adlayer of atomic F on Si-terminated IrSi(011) (axes b < a < c), surface cell area 1.57 nm² by rev-vdW-DF2 (remark: not checked against measurements; the surface itself rearranges; lies above a mixture of thinner and denser layers in rev-vdW-DF2; may be far too high, as forms that rebuild the surface were set aside) => average formation energy per adsorbate with respect to F2 gas, 10.2 adsorbates/nm² -3.58 eV
SiCl adlayer on the Si-terminated C54 TiSi2(111) surface, surface cell area 1.36 nm² by optB88-vdW//rev-vdW-DF2 (remark: not checked against measurements) => average formation energy per adsorbate at a coverage of 0.7 nm⁻², relative to gas-phase SiH4, HCl and H2 -0.89 eV, average formation energy per adsorbate at a coverage of 7.3 nm⁻², relative to gas-phase SiH4, HCl and H2 -1.16 eV
an adlayer of atomic Ta on Si-terminated TaSi2(10-12), 1.53 nm² cell by optB88-vdW//rev-vdW-DF2 (remark: not checked against measurements) => adlayer formation energy per adsorbate at 0.7/nm², with bulk Ta as the reference state 0.95 eV
an adlayer of SiH on Pt(111), 1.29 nm² cell by RPBE//rev-vdW-DF2 (remark: the surface itself rearranges; may be far too high, as forms that rebuild the surface were set aside) => ΔE_f per adsorbate at 7.8 nm^-2 vs. SiH4(g) and H2(g), mean -1.44 eV
Al(CH3) adlayer on the Al/Ir-terminated IrAl(110) surface, surface cell area 1.02 nm² by rev-vdW-DF2 (remark: not checked against measurements; at best metastable in rev-vdW-DF2; a forced packing, past saturation) => adlayer formation energy per adsorbate at 11.7/nm², with bulk Al, gaseous CH4 and gaseous H2 as reference states 0.21 eV
an adlayer of atomic B on Cu(111), 0.9 nm² cell by rev-vdW-DF2 (remark: lies above a mixture of thinner and denser layers in rev-vdW-DF2) => ΔE_f per adsorbate at 17.7 nm^-2 vs. BH3(g) and H2(g), mean -0.73 eV, ΔE_f per adsorbate at 22.2 nm^-2 vs. BH3(g) and H2(g), mean -0.76 eV
an adlayer of C2H5 on Ru(10-11), 0.93 nm² cell by RPBE//rev-vdW-DF2 => ΔE_f per adsorbate at 1.1 nm^-2 vs. CH4(g) and H2(g), mean 1.43 eV, ΔE_f per adsorbate at 2.2 nm^-2 vs. CH4(g) and H2(g), mean 1.52 eV, ΔE_f per adsorbate at 3.2 nm^-2 vs. CH4(g) and H2(g), mean 1.52 eV, ΔE_f per adsorbate at 4.3 nm^-2 vs. CH4(g) and H2(g), mean 1.62 eV, ΔE_f per adsorbate at 5.4 nm^-2 vs. CH4(g) and H2(g), mean 1.79 eV, ΔE_f per adsorbate at 6.5 nm^-2 vs. CH4(g) and H2(g), mean 1.97 eV
SiCl(ads) on Co(0001), surface cell area 0.85 nm² by rev-vdW-DF2 (remark: not checked against measurements; at best metastable in rev-vdW-DF2; a forced packing, past saturation) => average formation energy per adsorbate at a coverage of 11.8 nm⁻², relative to gas-phase SiH4, HCl and H2 -1.41 eV, average formation energy per adsorbate at a coverage of 12.9 nm⁻², relative to gas-phase SiH4, HCl and H2 -1.01 eV
atomic hydrogen adsorbed as a layer on Mo(110), surface cell area 1.12 nm² by r²SCAN+rVV10//rev-vdW-DF2 (remark: at best metastable in rev-vdW-DF2) => average formation energy per adsorbate with respect to H2 gas, 22.3 adsorbates/nm² -0.52 eV, average formation energy per adsorbate with respect to H2 gas, 23.2 adsorbates/nm² -0.48 eV
SiH3 adlayer on the Si-terminated NiSi2(111) surface, surface cell area 1.15 nm² by r²SCAN+rVV10//rev-vdW-DF2 (remark: not checked against measurements) => ΔE_f per adsorbate at 0.9 nm^-2 vs. SiH4(g) and H2(g), mean -0.75 eV, ΔE_f per adsorbate at 2.6 nm^-2 vs. SiH4(g) and H2(g), mean -0.70 eV, ΔE_f per adsorbate at 4.3 nm^-2 vs. SiH4(g) and H2(g), mean -0.66 eV, ΔE_f per adsorbate at 5.2 nm^-2 vs. SiH4(g) and H2(g), mean -0.60 eV, ΔE_f per adsorbate at 6.1 nm^-2 vs. SiH4(g) and H2(g), mean -0.56 eV, ΔE_f per adsorbate at 6.9 nm^-2 vs. SiH4(g) and H2(g), mean -0.48 eV
carbon adatom layer on the CoSi(100) surface exposing both cobalt and silicon, surface cell area 1.17 nm² by RPBE//rev-vdW-DF2 (remark: not checked against measurements; the surface itself rearranges; may be far too high, as forms that rebuild the surface were set aside) => ΔE_f per adsorbate at 10.2 nm^-2 vs. CH4(g) and H2(g), mean 3.03 eV
adlayer of EtCp on Rh(211), surface cell area 1.78 nm² by r²SCAN+rVV10//rev-vdW-DF2 (remark: not checked against measurements; at best metastable in rev-vdW-DF2; a forced packing, past saturation; the slab's lower magnetic state isn't used) => ΔE_f per adsorbate at 4.5 nm^-2 vs. CH4(g) and H2(g), mean 6.91 eV
an adlayer of atomic C on Sc/Si-terminated ScSi(010) (axes c < a < b), 1.16 nm² cell by optB88-vdW//rev-vdW-DF2 (remark: not checked against measurements; lies above a mixture of thinner and denser layers in rev-vdW-DF2) => ΔE_f per adsorbate at 3.4 nm^-2 vs. CH4(g) and H2(g), mean 2.13 eV, ΔE_f per adsorbate at 5.2 nm^-2 vs. CH4(g) and H2(g), mean 2.11 eV
Cp adlayer on silicon-terminated CoSi2(111), surface cell area 1.12 nm² by r²SCAN+rVV10//rev-vdW-DF2 (remark: not checked against measurements; lies above a mixture of thinner and denser layers in rev-vdW-DF2; the thin slab's top layer has slid) => ΔE_f per adsorbate at 4.5 nm^-2 vs. CH4(g) and H2(g), mean 6.52 eV
NH adlayer on the Al/Rh-terminated RhAl(110) surface, surface cell area 1.01 nm² by rev-vdW-DF2 (remark: not checked against measurements; the surface itself rearranges; may be far too high, as forms that rebuild the surface were set aside) => ΔE_f per adsorbate at 13.8 nm^-2 vs. NH3(g) and H2(g), mean 0.45 eV
adsorbed layer of W atoms on Si-terminated tetragonal WSi2(112), surface cell area 1.24 nm² by RPBE//rev-vdW-DF2 (remark: not checked against measurements; at best metastable in rev-vdW-DF2) => adlayer formation energy per adsorbate at 18.5/nm², with bulk W as the reference state 0.84 eV
an adlayer of CH on Mo/N-terminated β-Mo2N(001), 1.08 nm² cell by RPBE//rev-vdW-DF2 (remark: not checked against measurements; the surface itself rearranges) => ΔE_f per adsorbate at 6.5 nm^-2 vs. CH4(g) and H2(g), mean 1.33 eV, ΔE_f per adsorbate at 7.4 nm^-2 vs. CH4(g) and H2(g), mean 1.51 eV, ΔE_f per adsorbate at 11.1 nm^-2 vs. CH4(g) and H2(g), mean 1.97 eV, ΔE_f per adsorbate at 13.0 nm^-2 vs. CH4(g) and H2(g), mean 2.14 eV
adlayer of CuCp on Al-terminated θ-CuAl2(001), surface cell area 1.83 nm² by rev-vdW-DF2 (remark: not checked against measurements; the surface itself rearranges) => adlayer formation energy per adsorbate at 3.8/nm², with bulk Cu, gaseous CH4 and gaseous H2 as reference states 5.57 eV, adlayer formation energy per adsorbate at 4.4/nm², with bulk Cu, gaseous CH4 and gaseous H2 as reference states 5.68 eV, adlayer formation energy per adsorbate at 4.9/nm², with bulk Cu, gaseous CH4 and gaseous H2 as reference states 5.87 eV, adlayer formation energy per adsorbate at 5.5/nm², with bulk Cu, gaseous CH4 and gaseous H2 as reference states 5.99 eV
Cl-adatom-covered HfSi(210) (Si-terminated, axes b < c < a), surface cell area 1.07 nm² by RPBE//rev-vdW-DF2 (remark: not checked against measurements; at best metastable in rev-vdW-DF2) => average formation energy per adsorbate with respect to Cl2 gas, 11.2 adsorbates/nm² -1.27 eV, average formation energy per adsorbate with respect to Cl2 gas, 12.2 adsorbates/nm² -1.11 eV
an adlayer of CH3O on Al/Co-terminated CoAl(110), 0.91 nm² cell by rev-vdW-DF2 (remark: not checked against measurements; the surface itself rearranges; at best metastable in rev-vdW-DF2) => average formation energy per adsorbate at a coverage of 13.2 nm⁻², relative to gas-phase CH4, H2O and H2 0.92 eV
an adlayer of atomic F on Si-terminated Mo3Si(110), 1.35 nm² cell by rev-vdW-DF2 (remark: not checked against measurements) => average formation energy per adsorbate with respect to F2 gas, 0.7 adsorbates/nm² -3.91 eV, average formation energy per adsorbate with respect to F2 gas, 3.0 adsorbates/nm² -3.89 eV, average formation energy per adsorbate with respect to F2 gas, 5.9 adsorbates/nm² -3.85 eV
atomic N overlayer on Ni-terminated δ-Ni2Si(100), with axes b < a < c, surface cell area 1.05 nm² by RPBE//rev-vdW-DF2 (remark: not checked against measurements; the surface itself rearranges; at best metastable in rev-vdW-DF2; may be far too high, as forms that rebuild the surface were set aside) => average formation energy per adsorbate with respect to N2 gas, 11.5 adsorbates/nm² 1.16 eV
an adlayer of atomic I on Si-terminated tetragonal MoSi2(112), 1.24 nm² cell by rev-vdW-DF2 (remark: not checked against measurements; the surface itself rearranges) => average formation energy per adsorbate with respect to I2 gas, 5.6 adsorbates/nm² -1.36 eV, average formation energy per adsorbate with respect to I2 gas, 6.5 adsorbates/nm² -1.27 eV, average formation energy per adsorbate with respect to I2 gas, 7.3 adsorbates/nm² -1.21 eV, average formation energy per adsorbate with respect to I2 gas, 8.1 adsorbates/nm² -1.09 eV, average formation energy per adsorbate with respect to I2 gas, 8.9 adsorbates/nm² -0.90 eV, average formation energy per adsorbate with respect to I2 gas, 9.7 adsorbates/nm² -0.76 eV
layer of surface-bound Cl atoms on (021)-oriented ZrSi2 with silicon termination (unit cell with c < a < b), surface cell area 0.92 nm² by optB88-vdW//rev-vdW-DF2 (remark: not checked against measurements; the surface itself rearranges) => average formation energy per adsorbate with respect to Cl2 gas, 8.7 adsorbates/nm² -2.11 eV